First-principles data

With LDA, we obtain for Si substituting for Bi in SrBi2Al2O7 [R32] (1 in 8) a M$_{tot}$ per cell of 1 Bohr magnetons and a largest atomic spin magnetic moment of 0.193 Bohr magnetons. Calculations on As-site Si (site 1 of 2) in As2 Ga5 N2 Sb1 [R3m, No. 160] (1 in every 8 substituted) with GGA-PBEsol (remark: doubtful: the moment doesn't fit the electron count, so bands are partly filled on this k-mesh) yield a M$_{tot}$ per cell of 0.556 Bohr magnetons and a largest atomic spin magnetic moment of 0.096 Bohr magnetons. With HSE06, we obtain for a neutral vacant Cd site (site 2 of 3) in Cd6 S5 Se1 [P31m, No. 157] (36-atom simulation cell) (remark: doubtful) a M$_{tot}$ per cell of 2 Bohr magnetons. With N12, we obtain for Mn substituting for Cu in Ag3CuCl4 [I-42m] (1 in 4) (remark: doubtful: the moment doesn't fit the electron count, so bands are partly filled on this k-mesh) a M$_{tot}$ per cell of 4.79 Bohr magnetons and a largest atomic spin magnetic moment of 4.158 Bohr magnetons. Calculations on P-site Sn in P1 Rb1 S3 [Immm, No. 71] (1 in every 8 substituted) with GGA-PBEsol (remark: doubtful) yield a M$_{tot}$ per cell of 0.193 Bohr magnetons and a largest atomic spin magnetic moment of 0.045 Bohr magnetons. Calculations on Ge-site Ru in MgGeO$_3$ ilmenite (1 in every 8 substituted) with r2SCAN-L yield a M$_{tot}$ per cell of 2 Bohr magnetons and a largest atomic spin magnetic moment of 1.507 Bohr magnetons. Calculations on Cd-site Ag (site 2 of 2) in ordered Mg$_{0.5}$Cd$_{0.5}$Se [Cm, No. 8] (1 in every 8 substituted) with r2SCAN+D3(BJ) yield a M$_{tot}$ per cell of 1 Bohr magnetons and a largest atomic spin magnetic moment of 0.178 Bohr magnetons. With r²SCAN, we obtain for a neutral H interstitial defect in Mg1 Se7 Zn6 [R3m, No. 160] (42-atom simulation cell) (remark: doubtful: the moment doesn't fit the electron count, so bands are partly filled on this k-mesh) a M$_{tot}$ per cell of 0.726 Bohr magnetons and a largest atomic spin magnetic moment of 0.109 Bohr magnetons. Calculations on Fe substituting for Bi (site 4 of 4) in Bi8Te3 [C2/m] (1 in 24) with r2SCAN+rVV10 (remark: doubtful: the moment doesn't fit the electron count, so bands are partly filled on this k-mesh) yield a M$_{tot}$ per cell of 4.867 Bohr magnetons and a largest atomic spin magnetic moment of 3.483 Bohr magnetons. With SCAN+rVV10, we obtain for Cr-site Cd in Cr4 Mg1 Mn1 Se8 [I$\bar{4}$m2, No. 119] (1 in every 8 substituted) a M$_{tot}$ per cell of 30 Bohr magnetons and a largest atomic spin magnetic moment of 4.317 Bohr magnetons. Calculations on a neutral vacant Zn site in Ag1 Rb1 S2 Zn1 [Cmme, No. 67] (40-atom simulation cell) with GGA-PBEsol (remark: doubtful: the moment doesn't fit the electron count, so bands are partly filled on this k-mesh) yield a M$_{tot}$ per cell of 0.713 Bohr magnetons and a largest atomic spin magnetic moment of 0.051 Bohr magnetons. With r²SCAN, we obtain for Nb substituting for Si (site 2 of 4) in SiO2 [P1] (12.5% Nb) a M$_{tot}$ per cell of 1 Bohr magnetons.